Computed values

## MoPt2-type WPt₂, Cd_W center, 1 in 9
PET-OMat-S (machine-learned potential) results
substitution energy: 0.94 eV

## TiNbFe₄ [No. 216], Cu_Fe center, 1 in 16
DFT-LDA results
remark: doubtful: it includes the strain energy of another functional's geometry
substitution energy: 0.39 eV

## Co₅Pd₃ [No. 139], Zn_Co center (next to 8 Co and 4 Pd), 1 in 20
r2SCAN meta-GGA results
remark: doubtful: it includes the strain energy of another functional's geometry
substitution energy: -0.40 eV

## Co₂AuSi₄ [No. 166], Ga_Si center (10-fold site), 1 in 16
AM05 results
remark: doubtful: it includes the strain energy of another functional's geometry
substitution energy: 0.93 eV

## delafossite CuAlO₂ [No. 166], Re_Cu center, 1 in 16
DFT (PBEsol) results
substitution energy: 3.83 eV

## CaV₂O₄ [No. 63], Cd_V center, 1 in 12
r2SCAN+rVV10 results
substitution energy: 2.94 eV

## 2H-ScCuO₂, Ta_Sc center, 1 in 8
r2SCAN meta-GGA results
substitution energy: 3.99 eV

## Sc₃Zr [No. 187], Nb_Zr center, 1 in 9
HSE06 hybrid DFT results
remark: doubtful: it includes the strain energy of another functional's geometry
substitution energy: 0.52 eV